Simulation summary

Task: estimate the r2SCAN+rVV10 result for a C atom (in C4H10AlO; bonded to 3 H and C; one of 2 alike) of the adsorbed product of the step O-H* + AlMe2(OiPr) → O-AlMe(OiPr)* + CH4 on hydroxylated α-Al2O3(0001) (15.3 bridging OH/nm²) (θ = 0.73 nm⁻²) (remark: the product may have lower forms).
Answer: height z (z = 0 at the top heavy atom of the adsorbate-free surface) 3.9 Å